the niobium tungsten molybdenum sulfide Nb2WMoS8 [#25] was studied in r2SCAN+rVV10, where its first-shell Mo bond distance (max.) equals 2.434 Å.